Simulation summary

- barium zinc oxysulfide in Pca2_1, (100) surface, 15.6 Å slab: GGA-PBEsol ionisation energy 4.34 eV
- Pt2NiAg in P4/mmm: r2SCAN-L (remark: doubtful: it includes the strain energy of another functional's geometry) formation energy -0.04 eV per atom
- YRu2Zn2C in P4/mmm, In substituting for Zn, 12.5% In: HSE near-Fermi-level density of states (DOS, window half-width ≈ 0.4 eV) 0.303 states/eV per atom
- Mn2Pd6Ag in C2/m, (100) surface, 8.2 Å slab: HSE03 (remark: not the ground state) total magnetic moment per atom 1.11 μB/atom